Computed values

Calculations on zinc-blende ZnPo with r2SCAN+rVV10 yield a m*_DOS (electrons) of 0.015 m₀, an effective DOS Nc (T = 300 K) of 4.7e+16 cm⁻³, an E_CB2 − E_CB1 of 4.26 eV, an effective hole mass of 0.44 m₀, a valence-band density-of-states effective mass of 1.4 m₀ and a Nv at room temperature of 4.1e+19 cm⁻³.